Calculated properties

* gallium arsenide in F-43m, No. 216, substitutional As on the Ga site at the Ga-core 30° Shockley partial, Burgers vector 1/6⟨112⟩, line along ⟨110⟩, glide plane (111), core structure: glide set, with its core atoms paired along the line, one defect per 16.0 Å of line: DFT-r2SCAN distance from As to its nearest atom (at the core, charge +2) 2.43 Å, Löwdin charge of As (at the core, charge +2) 0.20 e, distance of its best site from the core's centre (charge +2) 0.8 Å, excess Voronoi volume of its best site in the clean core (charge +2) -1.0 %